{"formula": "CoSb2O3I2", "sg": "P-1", "xc": "r2SCAN+U+rVV10 shifted to the HSE06 gap", "principal refractive index at 589 nm (axis inclined 38° to c)": 2.29, "refractive index n along [010] at λ = 589 nm": 2.53, "n(589 nm) at 30° from the a axis": 2.65}
{"formula": "K₂TlInBr₄", "sg": "#10", "xc": "r2SCAN+rVV10 shifted to the HSE06 gap", "refractive index n along [010] at λ = 589 nm": 1.98, "a-axis refractive index at 589 nm": 1.98, "n(589 nm, E ⊥ ab)": 2.00}
{"formula": "Y₂ScN₃", "sg": "#71", "xc": "r2SCAN shifted to the HSE06 gap", "a-axis refractive index at 589 nm": 3.13, "refractive index n along [010] at λ = 589 nm": 3.22, "refractive index nc at 589 nm": 3.16}
{"formula": "C₇H₆N₂S₃", "sg": "#14", "xc": "r2SCAN+rVV10 shifted to the HSE06 gap", "refractive index n along [010] at λ = 589 nm": 1.78, "n(589 nm) at 15° from the a axis": 2.09, "principal refractive index at 589 nm (axis inclined 27° to c)": 3.26}
{"formula": "TlMnIn₂O₆", "sg": "#1", "xc": "r2SCAN+U shifted to the HSE06 gap", "n(589 nm) at 43° from the a axis": 2.34, "principal refractive index at 589 nm (59° from b)": 2.36, "principal refractive index at 589 nm (axis inclined 27° to c)": 2.47}
{"formula": "Ba₂CaBi₂", "sg": "#36", "xc": "r2SCAN shifted to the HSE06 gap + SOC", "a-axis refractive index at 589 nm": 3.38, "refractive index n along [010] at λ = 589 nm": 3.90, "refractive index nc at 589 nm": 3.81}
{"formula": "KPdCl₂F", "sg": "#123", "xc": "r2SCAN shifted to the HSE06 gap", "ordinary refractive index at 589 nm": 3.84, "refractive index nc at 589 nm": 2.56}
{"formula": "Ra2(NO3)(OH)3", "sg": "P-62m", "xc": "r2SCAN shifted to the HSE06 gap", "ordinary refractive index at 589 nm": 1.71, "refractive index nc at 589 nm": 1.61}
{"formula": "Pb(HF)2(AsF6)2", "sg": "P-1", "xc": "r2SCAN+rVV10 shifted to the HSE06 gap", "principal refractive index at 589 nm (axis inclined 8° to c)": 1.46, "n(589 nm) at 26° from the a axis": 1.46, "principal refractive index at 589 nm (43° from b)": 1.48}
{"formula": "Na₃Sr₂PaS₆", "sg": "#12", "xc": "r2SCAN+rVV10 shifted to the HSE06 gap", "refractive index at 589 nm nearly normal to the ab plane": 2.18, "refractive index n along [010] at λ = 589 nm": 2.24, "n(589 nm) at 3° from the a axis": 2.24}
{"formula": "Ba2NCl", "sg": "R-3m", "xc": "r2SCAN+rVV10 shifted to the HSE06 gap", "ordinary refractive index at 589 nm": 2.35, "refractive index nc at 589 nm": 2.33}
{"formula": "ZnCr(BO3)2", "sg": "R-3", "xc": "r2SCAN+U shifted to the HSE06 gap", "ordinary refractive index at 589 nm": 3.27, "refractive index nc at 589 nm": 2.99}
{"formula": "SrTe₂O₆", "sg": "#149", "xc": "r2SCAN shifted to the HSE06 gap", "ordinary refractive index at 589 nm": 2.20, "refractive index nc at 589 nm": 2.03}
{"formula": "Na₂NpBr₆", "sg": "#136", "xc": "r2SCAN+rVV10 shifted to the HSE06 gap", "ordinary refractive index at 589 nm": 1.83, "refractive index nc at 589 nm": 1.86}
{"formula": "C₂₂H₁₆O", "sg": "#2", "xc": "r2SCAN+rVV10 shifted to the HSE06 gap", "principal refractive index at 589 nm (axis close to the bc-plane normal)": 1.69, "principal refractive index at 589 nm (10° from b)": 2.10, "principal refractive index at 589 nm (axis inclined 9° to c)": 2.54}
{"formula": "Co₃MnO₈", "sg": "#166", "xc": "r2SCAN+U+rVV10 shifted to the HSE06 gap", "ordinary refractive index at 589 nm": 3.34, "refractive index nc at 589 nm": 2.53}
{"formula": "K₃NaSn₃Se₈", "sg": "#125", "xc": "r2SCAN+rVV10 shifted to the HSE06 gap", "ordinary refractive index at 589 nm": 2.52, "refractive index nc at 589 nm": 2.78}
{"formula": "C14H12ClCuN2O4", "sg": "C2/c", "xc": "r2SCAN+rVV10 shifted to the HSE06 gap", "n(589 nm) at 23° from the a axis": 1.60, "refractive index n along [010] at λ = 589 nm": 1.95, "principal refractive index at 589 nm (axis inclined 38° to c)": 2.14}
{"formula": "monoclinic lithium stannate", "xc": "r2SCAN shifted to the HSE06 gap", "n(589 nm, E ⊥ ab)": 1.82, "a-axis refractive index at 589 nm": 1.85, "refractive index n along [010] at λ = 589 nm": 1.85}
{"formula": "Cs3InBi2", "sg": "Ibam", "xc": "r2SCAN+rVV10 shifted to the HSE06 gap", "a-axis refractive index at 589 nm": 3.25, "refractive index n along [010] at λ = 589 nm": 2.75, "refractive index nc at 589 nm": 2.85}
{"formula": "Cs2Li2GeS4", "sg": "P-1", "xc": "r2SCAN+rVV10 shifted to the HSE06 gap", "principal refractive index at 589 nm (15° from b)": 2.02, "n(589 nm) at 13° from the a axis": 2.05, "principal refractive index at 589 nm (axis inclined 14° to c)": 2.06}
{"formula": "BaSrBr₂F₂", "sg": "#99", "xc": "r2SCAN shifted to the HSE06 gap", "ordinary refractive index at 589 nm": 1.79, "refractive index nc at 589 nm": 1.77}
{"formula": "Sm₂(SeO₃)₃ (samarium selenite)", "sg": "#2", "xc": "r2SCAN shifted to the HSE06 gap", "principal refractive index at 589 nm (43° from b)": 1.85, "n(589 nm) at 4° from the a axis": 1.90, "principal refractive index at 589 nm (axis inclined 50° to c)": 1.99}
{"formula": "Rb₂PbZnCl₆", "sg": "#148", "xc": "r2SCAN shifted to the HSE06 gap + SOC", "ordinary refractive index at 589 nm": 1.94, "refractive index nc at 589 nm": 1.91}